Simulation summary

## rhombohedral BaO₃Ti (space group No. 160), Rh-for-Ti substitution
HSE06 results
distance from the Rh atom to its nearest neighbour, O (charge -1): 2.06 Å
displacement of the Rh atom from the lattice site (charge -1): 0.16 Å
distance from the Rh atom to its nearest neighbour, O (charge -2): 2.10 Å
displacement of the Rh atom from the lattice site (charge -2): 0.15 Å
distance from the Rh atom to its nearest neighbour, O (charge -3): 2.24 Å
displacement of the Rh atom from the lattice site (charge -3): 0.14 Å